Computed values

CsBeVO4 in F-43m by r2SCAN+rVV10 -> bulk modulus 99 GPa